GGA-PBEsol predicts that the (10-10) face of Ca2YGa6 (#191) (film 19.0 angstroms in thickness) has a density of electronic states g(E) within roughly 0.2 eV on either side of the Fermi level of 0.515 states/eV per atom.

Measurements on undoped HfSiO4 (amorphous) find a band gap of 6.0 eV. GW (G0W0@r2SCAN) predicts that a C_O center in zircon-type HfSiO4 (sublattice concentration 1/24) (remark: doubtful) has a calculated largest gap near EF of 3.352 eV.

GGA-PBEsol gives Sc4Si3GeO14 (R-3m) (remark: doubtful) a CBM effective mass of 2.61 m₀.

DD-RSH-CAM predicts that a Ba_Cs center (6-fold site) in Cs3IrF6 (#12) (sublattice concentration 1/9) has a calculated largest gap near EF of 6.785 eV, a calculated HOMO-LUMO gap of 6.785 eV, a total spin moment per cell of 1 Bohr magnetons and a largest atomic spin magnetic moment of 0.684 Bohr magnetons.

HSE06 hybrid DFT gives a B_C center in MgHf2C (#160) (sublattice concentration 1/7) a density of electronic states g(E) within roughly 0.4 eV on either side of the Fermi level of 0.496 states/eV per atom.

PET-OMat-S (machine-learned potential) predicts that a Zn_Al center in ordered In0.25Ga0.5Al0.25As (#38) (sublattice concentration 1/4) has a substitution energy of 0.6 eV.

MS-B86bl predicts that a S_Se^0 center in Y2SSe2 (#71) (pure-element reservoirs, 35-atom supercell) (remark: doubtful: it includes the strain energy of another functional's geometry) has a formation energy E_f of -0.4 eV.

HSE06 hybrid DFT predicts that the (100) face of KNa2CrO4 (#121) (film 14.4 angstroms in thickness) has a calculated Eg of 2.1 eV.

vdW-DF predicts that La substituting for Sc in ScSb3S6 (P21/m) (1 in 4) (remark: doubtful: it includes the strain energy of another functional's geometry) has a substitution energy of -1.2 eV.

r2SCAN meta-GGA predicts that a V_Sb^0 center (5-fold site) in Ca2MgNi4Sb3 (#115) (30-atom supercell) has a density of electronic states g(E) within roughly 0.4 eV on either side of the Fermi level of 0.660 states/eV per atom.

r2SCAN meta-GGA predicts that Lu3Ru2Al (#123) has a density of electronic states g(E) within roughly 0.4 eV on either side of the Fermi level of 0.488 states/eV per atom.

TASK gives a neutral O vacancy (site 4 of 4) in Ba3TaSn2O9 (P2/m) (30-atom cell) a density of electronic states g(E) within roughly 0.4 eV on either side of the Fermi level of 0.001 states/eV per atom.

r2SCAN meta-GGA gives Ti2N2O (#36) a formation energy from the elements of -2.0 eV/atom.

r2SCAN meta-GGA predicts that Sb substituting for Cu (6-fold site) in Ti3Cu3O (Fd-3m) (1 in 12) has an a-axis length of 11.27 angstrom, an average nearest-neighbor distance at the 6-coordinate dopant site of 2.549 angstrom and a relative change in volume per atom of 2.733 %.

vdW-DF3-opt2 predicts that a Hf_Au^0 center in Hf3IrAu2Al3 (#157) (27-atom supercell) has a density of electronic states g(E) within roughly 0.4 eV on either side of the Fermi level of 0.581 states/eV per atom.

WC gives the (100) surface of V2AuS4 (Imm2) (7.8 Å film) a vacuum work function of 4.8 eV.